Compound & Case & Method & Remark & Mean initial-state O 1s binding-energy shift (relative to the same atoms without the defect) [eV] \\
\hline
a-InGaZnO$_4$ (cooling rate 270 K/ps) & 11 O atoms (those within 4 Å of the defect) at an O vacancy (charge 0; the missing O was bonded to 2 In and 1 Ga; nearest metals Ga at 1.1 Å, In at 2.0 Å, In at 3.0 Å, Zn at 3.2 Å and In at 3.6 Å) & DFT-r2SCAN & not checked against measurements; a learned potential made the glass; includes a lasting rearrangement of the glass & -0.35 \\